Computed values

* orthorhombic MgGeN2 in Pna21, -2.25% biaxial strain in the (001) plane, other dimensions held: DFT (PBE) electron effective mass m* 0.26 m_e
* AlN in Fm3̄m, cubic, at 6 GPa: r2SCAN meta-GGA electron effective mass m* 0.40 m_e
* MgGeO₂ in Cmc2₁, orthorhombic: DFT (PBE) electron effective mass m* 0.41 m_e
* ScCu3Se3 in R-3, -1.5% biaxial strain in the (0001) plane: vdW-DF-cx electron effective mass m* 0.25 m_e
* In2GeSiO7 in C2/m, C2/m order with 100% unlike pairs: r2SCAN meta-GGA electron effective mass m* 0.32 m_e
* ordered Mg₀.₇₅Zn₀.₂₅Se in Cm, monoclinic: DFT (PBE) electron effective mass m* 0.17 m_e
* ordered Sn₀.₅Ge₀.₅Se, atomically thin sheet, +1.2% biaxial strain in its plane: DFT (PBE) (remark: doubtful: the k-points may have missed a band edge, or a crossing of bands) electron effective mass m* 0.51 m_e
* Sn₂GeSiO₈ in C2, monoclinic: DFT (PBEsol) electron effective mass m* 0.46 m_e
* ordered W₀.₇₅Mo₀.₂₅Se₂ in Pmm2, orthorhombic, -3% uniaxial strain along [010]: GFN1-xTB (tight binding) electron effective mass m* 0.66 m_e
* GaTe, atomically thin sheet, +4% uniaxial strain in its plane, at right angles to a shortest lattice vector, other dimensions held: DFT (PBEsol) electron effective mass m* 0.21 m_e
* SnSiGe2O8 in P-1, +1% biaxial strain in the (001) plane: DFT (PBEsol) electron effective mass m* 0.21 m_e
* ordered PbS₀.₁₂₅Se₀.₈₇₅ in Pmmm, orthorhombic: revPBE (remark: doubtful) electron effective mass m* 0.13 m_e
* ZrSn2Se6 in C2/m: LAK electron effective mass m* 1.26 m_e
* ordered Ge₀.₅Si₀.₅O₂ in C2, monoclinic, -0.5% uniaxial strain along [001]: DFT-LDA electron effective mass m* 0.62 m_e
* CaAl₂TiO₆ in P4/mmm, tetragonal: SCAN electron effective mass m* 0.95 m_e
* Sn₃N₄ in I4̄3d, cubic: DFT (PBEsol) electron effective mass m* 0.16 m_e
* ScSbSeTe₂, atomically thin sheet: r2SCAN meta-GGA (remark: doubtful) electron effective mass m* 0.37 m_e
* Li₂TaNbO₆ in R3̄, rhombohedral, +2% biaxial strain in the (0001) plane, other dimensions held: DFT (PBEsol) electron effective mass m* 0.58 m_e
* In₂Ga₂AlSb₅ in C222₁, orthorhombic: r2SCAN meta-GGA electron effective mass m* 0.03 m_e
* ordered Sn₀.₅Si₀.₅O₂ in Pc, monoclinic, +1% biaxial strain in the (001) plane: r2SCAN meta-GGA electron effective mass m* 0.61 m_e
* K₂Na₂H₄SeS₃ in Cm, monoclinic, +2.25% shear strain between [100] and [010]: r2SCAN meta-GGA electron effective mass m* 0.37 m_e
* In₂GaAl₃N₆ in P31m, trigonal, -2.4% uniaxial strain along [0001]: RPBE electron effective mass m* 0.19 m_e
* ordered In₁.₅Al₀.₅O₃ in R3, rhombohedral, -2.4% uniaxial strain along [0001]: DFT (PBE) electron effective mass m* 0.20 m_e
* hexagonal BN, -1% uniaxial strain along [11-20]: DFT (PBE) electron effective mass m* 0.53 m_e